Calculated properties

Formula, Symmetry, Case, Theory, Remark, Result, measured
InCuS2, Pna2_1, "(010) surface, d_slab = 15.5 Å", DFT-HSE06, -, γ_surf 0.43 J/m2, -
AlV2C MAX phase, -, -, r2SCAN+SOC, -, mean density of states in a window of roughly ±0.4 eV centred on E_F 0.526 states/eV per atom, -
I, P2/c, "neutral I interstitial, 32-atom cell, from the pure elements", HISS, doubtful: it includes the strain energy of another functional's geometry, ΔE_f 2.01 eV, -
SrPdZnSn2, -, "(100) film, about 9 Å thick (on the ordered crystal's own axes), with Ni for the outermost Pd", DFT (LDA), -, mean density of states in a window of roughly ±0.2 eV centred on E_F 0.541 states/eV per atom, -
NiFeZr4, I422, "copper atom occupying a nickel lattice site, sublattice concentration 1/4", r2SCAN+rVV10, -, mean density of states in a window of roughly ±0.4 eV centred on E_F 1.084 states/eV per atom, -
CrVO4-type TlPO4, -, "cadmium atom occupying a thallium lattice site, sublattice concentration 1/6", DFT-r2SCAN, -, unit-cell edge length a 5.434 Å; cell length b 8.112 Å; lattice parameter c 7.128 Å; mean dopant-site bond length (CN = 6) 2.284 Å; relative change in mean atomic volume -0.229 %, -
orthorhombic SiAs2, Pbam, "sheet, 3 layers", HSE06+D3, -, computed minimum direct energy gap 1.829 eV, -
InNiLi2, F-43m, -, DFT-PBEsol, -, mean density of states in a window of roughly ±0.4 eV centred on E_F 0.459 states/eV per atom, -
NbTa4Ti2, P-1, "(010) surface, d_slab = 12.2 Å", DFT-PBEsol, -, mean density of states in a window of roughly ±0.2 eV centred on E_F 1.475 states/eV per atom, -
CaWO4, C2/c, -, DFT-HSE06, -, unit-cell edge length a 5.262 Å; lattice parameter c 11.40 Å, -
Ga6InAs5Sb2, Imm2, "neutral vacant arsenic site (site 5 of 5), periodic cell with 28 atoms", DFT (LDA), -, computed energy separation between the highest filled and lowest empty states 0.000 eV, -
HgZn3SeTe3, Amm2, "Al substituting for Zn (next to 1 Se and 3 Te), 1 in 12", r2SCAN+D3(BJ)-ATM, -, substitution energy 0.84 eV, -
RbKSr2Bi2, P4mm, -, DFT-r2SCAN, -, cell volume per atom 47.2 Å³ per atom, -
L12 Al3Ti, -, "mercury atom occupying an aluminum lattice site, sublattice concentration 1/24", rVV10, doubtful: it includes the strain energy of another functional's geometry, substitution energy 0.87 eV, -
AlPd3Pt4, C2/m, "gallium atom occupying an aluminum lattice site, sublattice concentration 1/4", DFT-HSE06, -, mean density of states in a window of roughly ±0.4 eV centred on E_F 0.712 states/eV per atom, -
Mg3CdO4, Pmn21, "Sb substituting for Mg (site 1 of 2), 1 in 12", DFT-PBEsol, -, substitution energy 4.98 eV, -
Zn6AgAu8, R-3, "(0001) surface, d_slab = 10.6 Å", DFT-HSE06, -, work function φ 4.59 eV, -
RhMnTe, -, "slab model of the (110) surface, approximately 11 Å thick, indexed in the unit cell of the ordered structure", DFT-PBEsol, -, unit-cell edge length a 4.285 Å; cell length b 6.060 Å; mean nearest-neighbour distance 2.559 Å; thickness between the outermost atoms 8.871 Å, -
Ni3PtCo2, R-3m, -, DFT-PBEsol, -, bulk modulus K 242 GPa, -
Fe3Al, Cmcm, -, DFT-r2SCAN, -, mean density of states in a window of roughly ±0.4 eV centred on E_F 0.551 states/eV per atom; spin polarisation in the vicinity of the Fermi level -43.31 %; maximum local spin moment 2.467 Bohr magnetons, "Fe3Al (bcc, CsCl superlattice): ordered moment 2.14 μB (for Fe, Fe II site)"
Sc2AgLiSe4, I-4, -, DFT-HSE06, -, cell volume per atom 27.2 Å³ per atom, -
γ-H4NBr, P4/nmm, "sheet, 1 layer", HSE06+D3, -, electron affinity (EA) 1.95 eV, -
Sn2Pb4SeTe5, P3m1, -, revM11, doubtful: the cell may not be fully relaxed, computed maximum bandgap in the neighbourhood of the Fermi energy 4.529 eV; computed energy separation between the highest filled and lowest empty states 4.529 eV, -
In5P2Sb3, Immm, "(010) surface, d_slab = 11.5 Å", DFT (LDA), doubtful: it includes the strain energy of another functional's geometry, γ_surf 0.37 J/m2, -
MoW4Nb2Ta, Pmmm, "neutral tungsten antisite on the molybdenum site, 32-atom supercell, elemental reference states", SevenNet-0 (machine-learned potential), -, ΔE_f 0.09 eV, -
PtRu5CoNb5, Imm2, -, DFT-r2SCAN, -, ρ_calc 11.10 g/cm3; mean nearest-neighbour distance 2.603 Å; unit-cell edge length a 4.307 Å; cell length b 12.83 Å; lattice parameter c 6.626 Å; avg. distance from Ru to its 13 NNs 2.851 Å, -
SnCoMg, P4/nmm, -, DFT-PBEsol, -, bulk modulus K 74 GPa, -
YAgS2, Pnma, "neutral Y interstitial, 32-atom cell, from the pure elements", DFT-PBEsol, -, ΔE_f -0.81 eV, -
Sr2Zn2In3Ga3, C2, -, vdW-DF3-opt1, -, mean density of states in a window of roughly ±0.4 eV centred on E_F 0.332 states/eV per atom; SrZnIn3–SrZnGa3 mixing energy (I4mm endmembers as reference) 24.92 meV per atom, -
VZrF6, I4/mmm, "neutral vacant vanadium site, periodic cell with 32 atoms", DFT-r2SCAN, -, computed maximum bandgap in the neighbourhood of the Fermi energy 1.787 eV; computed energy separation between the highest filled and lowest empty states 0.000 eV, -
Ir8Fe, I4/mmm, "(100) surface, d_slab = 8.1 Å", PBEsol+DMFT, -, computed energy band gap 0.00 eV, -
MnTi4Se8, F-43m, -, DFT-PBEsol, -, ΔE_f -1.01 eV atom⁻¹, -